## interstitial hydrogen in amorphous indium silicon zinc oxide (In:Si:Zn = 3:1:2), structure 1, 145 atoms per cell
r²SCAN + transition-state theory results
remark: a learned potential made the glass; not checked against measurements
D_H/D_D at 100 °C: 1.1
D_H/D_D at 200 °C: 1.1
D_H/D_D at 300 °C: 1.2
D_H/D_D at 400 °C: 1.2